Calculations on a (10-10)-oriented surface of Sc3Ru2PdIn3 (P-62m, no. 189) (19.8-Å-thick slab) with PBEsol yield a density of electronic states g(E) within roughly 0.2 eV on either side of the Fermi level of 0.723 states/eV per atom.

With LDA, we obtain for the (0001) surface of Nb3N2 (R-3c) (10.3 Å film) a density of electronic states g(E) within roughly 0.2 eV on either side of the Fermi level of 0.662 states/eV per atom.

With HSE06, we obtain for a (100)-oriented surface of YMn2B2 (I4/mmm, no. 139) (6.9-Å-thick slab) a density of electronic states g(E) within roughly 0.2 eV on either side of the Fermi level of 0.258 states/eV per atom, an electron spin polarization in an energy window around EF of -0.47 % and a maximum local spin moment of 3.670 μ_B.

With PBEsol, we obtain for a (10-10)-oriented surface of Nb6FeAs2 (P-62m, no. 189) (18.3-Å-thick slab) a density of electronic states g(E) within roughly 0.2 eV on either side of the Fermi level of 0.796 states/eV per atom.